DFT results

| crystal | system | theory | remark | shortest edge of the pseudocubic cell [Å] | middle edge of the pseudocubic cell [Å] | longest edge of the pseudocubic cell [Å] |
|---|---|---|---|---|---|---|
| tetragonal (P42/nmc) ZrO2 with Al on 12.5% of the cation sites, Ge on 6.25% of the cation sites and compensating vacancies on 3.12% of the O sites | stress-free, one quasi-random Zr26Al4Ge2O62 cell | GGA-PBEsol | not checked against measurements; the tetragonal cell is distorted, and is tetragonal only on average | 5.028 | 5.038 | 5.165 |
| Gd-substituted polar orthorhombic ZrO2 with Gd on 6.25% of cation sites and 1.56% of the O sites vacant to compensate it | epitaxial constraint: polar phase (001), biaxial strain -2%, orientation of lowest energy for this phase, 1 SQS, Zr30Gd2O63 | r²SCAN | not checked against measurements | 4.997 | 5.186 | 5.321 |
| Al-substituted polar orthorhombic ZrO2 with Al on 6.25% of cation sites and 1.56% of the O sites vacant to compensate it | epitaxial constraint: polar phase (111), biaxial strain 0%, orientation of lowest energy for this phase, 1 SQS, Zr30Al2O63 | r²SCAN | not checked against measurements | 5.054 | 5.072 | 5.285 |
| tetragonal Hf0.5Zr0.5O2:Ti (P42/nmc, Ti at 12.5% of cations) | epitaxial constraint: polar phase (001), biaxial strain 0%, orientation of lowest energy for this phase, 1 SQS, Hf14Zr14Ti4O64 | GGA-PBEsol | not checked against measurements; the tetragonal cell is distorted, and is tetragonal only on average | 4.992 | 5.058 | 5.225 |
| tetragonal HfO2:Ti (P42/nmc, Ti at 6.25% of cations) | stress-free, Hf30Ti2O64 SQS supercell, one configuration | r²SCAN | not checked against measurements; the tetragonal cell is distorted, and is tetragonal only on average | 5.057 | 5.058 | 5.211 |
| tetragonal (P42/nmc) ZrO2 with Ba on 6.25% of the cation sites and compensating vacancies on 3.12% of the O sites | clamped to the polar phase's (111) plane at 0% biaxial strain, in its own lowest orientation, one quasi-random Zr30Ba2O62 cell | DFT-LDA | not checked against measurements; the tetragonal cell is distorted, and is tetragonal only on average | 5.070 | 5.097 | 5.136 |
| Ba-doped monoclinic HfO2 (P21/c) with Ba on 6.25% of cation sites and charge-compensating vacancies on 3.12% of O sites | stress-free, Hf30Ba2O62 SQS supercell, one configuration | r²SCAN+rVV10 | not checked against measurements | 5.133 | 5.141 | 5.369 |
| tetragonal (P42/nmc) Hf0.5Zr0.5O2 | clamped to the polar phase's (011) plane at -3% biaxial strain, in its own lowest orientation, one quasi-random Hf16Zr16O64 cell | r²SCAN+rVV10 | not checked against measurements; the tetragonal cell is distorted, and is tetragonal only on average | 5.093 | 5.134 | 5.376 |
| P21/c monoclinic phase of Hf0.5Zr0.5O2 with La dopants on 6.25% of cation sites and Ta co-dopants on 6.25% | epitaxial constraint: polar phase (001), biaxial strain 0%, orientation of lowest energy for this phase, 1 SQS, Hf14Zr14La2Ta2O64 | GGA-PBEsol | not checked against measurements | 5.072 | 5.263 | 5.297 |
| Y-substituted polar orthorhombic Hf0.5Zr0.5O2 with Y on 6.25% of cation sites and 1.56% of the O sites vacant to compensate it | epitaxial constraint: polar phase (111), biaxial strain +2%, orientation of lowest energy for this phase, 1 SQS, Hf15Zr15Y2O63 | GGA-PBEsol | not checked against measurements | 5.093 | 5.118 | 5.292 |
| tetragonal (P42/nmc) Hf0.5Zr0.5O2 with Al on 12.5% of the cation sites and F on 6.25% of the anion sites | stress-free, one quasi-random Hf14Zr14Al4O60F4 cell | r²SCAN+rVV10 | not checked against measurements; the tetragonal cell is distorted, and is tetragonal only on average | 5.023 | 5.035 | 5.227 |
| Ce:HfO2 in the non-polar Pbcn phase, 6.25% Ce on cation sites | epitaxial constraint: polar phase (111), biaxial strain +3%, orientation of lowest energy for this phase, 1 SQS, Hf30Ce2O64 | GGA-PBEsol | not checked against measurements | 5.041 | 5.231 | 5.571 |
| Gd+Nb co-substituted HfO2 with the tetragonal P42/nmc structure (cation-site fractions: 6.25% Gd, 6.25% Nb) | stress-free, Hf28Gd2Nb2O64 SQS supercell, one configuration | HSE | not checked against measurements; the tetragonal cell is distorted, and is tetragonal only on average | 5.085 | 5.100 | 5.204 |
| m-ZrO2 (P21/c) | εxx = εyy = -3% referred to the polar phase's (001) plane, this phase's own lowest-energy orientation | r²SCAN | not checked against measurements | 4.920 | 5.127 | 5.446 |
| Mg-doped monoclinic ZrO2 (P21/c) with Mg on 3.12% of cation sites and charge-compensating vacancies on 1.56% of O sites | stress-free, Zr31MgO63 SQS supercell, one configuration | r²SCAN | not checked against measurements | 5.159 | 5.209 | 5.332 |
| monoclinic HfO2 (space group P21/c) in which aluminum substitutes for 12.5% of the cations, filling one by one consecutive cation layers normal to b of the polar phase, and 3.12% of the oxygen sites are left empty to compensate | Hf28Al4O62 periodic cell, no epitaxial constraint, relaxed lattice | r²SCAN+rVV10 | not checked against measurements | 5.082 | 5.108 | 5.284 |
| P21/c monoclinic phase of HfO2 with Al dopants on 6.25% of cation sites and V co-dopants on 6.25% | stress-free, Hf28Al2V2O64 SQS supercell, one configuration | r²SCAN+rVV10 | not checked against measurements | 5.065 | 5.099 | 5.297 |
| Ca-doped monoclinic Hf0.5Zr0.5O2 (P21/c) with Ca on 3.12% of cation sites and charge-compensating vacancies on 1.56% of O sites | epitaxial constraint: polar phase (111), biaxial strain +1%, orientation of lowest energy for this phase, 1 SQS, Zr16Hf15CaO63 | r²SCAN+rVV10 | not checked against measurements | 4.943 | 5.096 | 5.304 |
| iron-doped tetragonal HfO2 (space group P42/nmc) with Fe on 12.5% of its cation sites and compensating vacancies on 3.12% of its O sites | stress-free, Hf28Fe4O62 SQS supercell, one configuration | GGA-PBEsol | not checked against measurements; the tetragonal cell is distorted, and is tetragonal only on average | 5.037 | 5.073 | 5.110 |
| antipolar o-ZrO2 (Pbca) with 6.25% Sc cation substitution compensated by 1.56% vacancies on the O sublattice | epitaxial constraint: polar phase (111), biaxial strain -3%, orientation of lowest energy for this phase, 1 SQS, Zr30Sc2O63 | r²SCAN | not checked against measurements | 5.004 | 5.054 | 5.203 |
| m-phase ZrO2 (P21/c) with a titanium content of 6.25% of all cations | epitaxial constraint: polar phase (111), biaxial strain +3%, orientation of lowest energy for this phase, 1 SQS, Zr30Ti2O64 | DFT-LDA | not checked against measurements | 4.925 | 5.087 | 5.300 |
| t-phase (P42/nmc) ZrO2 with Si dopants on 6.25% of cation sites and non-charge-compensating vacancies on 3.12% of O sites | stress-free, Zr30Si2O62 SQS supercell, one configuration | r²SCAN | not checked against measurements | 5.069 | 5.072 | 5.202 |
| Mg-substituted polar orthorhombic HfO2 with Mg on 3.12% of cation sites and 1.56% of the O sites vacant to compensate it | epitaxial constraint: polar phase (001), biaxial strain -3%, orientation of lowest energy for this phase, 1 SQS, Hf31MgO63 | r²SCAN | not checked against measurements | 4.877 | 5.082 | 5.297 |
| magnesium-doped tetragonal Hf0.5Zr0.5O2 (space group P42/nmc) with Mg on 3.12% of its cation sites and compensating vacancies on 1.56% of its O sites | epitaxial constraint: polar phase (111), biaxial strain -2%, orientation of lowest energy for this phase, 1 SQS, Zr16Hf15MgO63 | r²SCAN | not checked against measurements; the tetragonal cell is distorted, and is tetragonal only on average | 5.083 | 5.088 | 5.236 |
| yttrium-doped tetragonal ZrO2 (space group P42/nmc) with Y on 6.25% of its cation sites and compensating vacancies on 1.56% of its O sites | epitaxial constraint: polar phase (001), biaxial strain +1%, orientation of lowest energy for this phase, 1 SQS, Zr30Y2O63 | r²SCAN | not checked against measurements; the tetragonal cell has distorted in this method | 5.132 | 5.138 | 5.349 |
| nonpolar orthorhombic Pbcn HfO2 co-doped with 12.5% Ta on the cation sublattice and 6.25% N on the anion sublattice | stress-free, Hf28Ta4O60N4 SQS supercell, one configuration | r²SCAN+rVV10 | not checked against measurements | 4.885 | 5.185 | 5.712 |
| La-doped monoclinic Hf0.5Zr0.5O2 (P21/c) with La on 6.25% of cation sites and charge-compensating vacancies on 1.56% of O sites | epitaxial constraint: polar phase (001), biaxial strain +3%, orientation of lowest energy for this phase, 1 SQS, Hf15Zr15La2O63 | r²SCAN+rVV10 | not checked against measurements | 5.122 | 5.218 | 5.440 |
| P21/c monoclinic HfO2 with 12.5% Gd and 6.25% Ce cation-site substitution and 3.12% compensating O-site vacancies | stress-free, Hf26Gd4Ce2O62 SQS supercell, one configuration | DFT-LDA | not checked against measurements | 5.148 | 5.165 | 5.304 |
| charge-compensated V-doped monoclinic Hf0.5Zr0.5O2 (P21/c) with V on 12.5% of the metal sites and metal vacancies on 3.12% of the metal sites | stress-free, Zr14Hf13V4O64 SQS supercell, one configuration | r²SCAN | not checked against measurements | 5.095 | 5.139 | 5.354 |
| P21/c monoclinic ZrO2 with 6.25% Y and 6.25% Sc cation-site substitution and 3.12% compensating O-site vacancies | stress-free, Zr28Y2Sc2O62 SQS supercell, one configuration | r²SCAN | not checked against measurements | 5.187 | 5.218 | 5.338 |
| Nd-doped monoclinic ZrO2 (P21/c) with Nd on 6.25% of cation sites and charge-compensating vacancies on 1.56% of O sites | epitaxial constraint: polar phase (001), biaxial strain +2%, orientation of lowest energy for this phase, 1 SQS, Zr30Nd2O63 | r²SCAN | not checked against measurements | 5.195 | 5.198 | 5.417 |
| monoclinic (P21/c) ZrO2 with Be on 3.12% of the cation sites and compensating vacancies on 1.56% of the O sites | clamped to the polar phase's (111) plane at 0% biaxial strain, in its own lowest orientation, one quasi-random Zr31BeO63 cell | r²SCAN+rVV10 | not checked against measurements; the monoclinic phase is strongly distorted | 5.109 | 5.178 | 5.367 |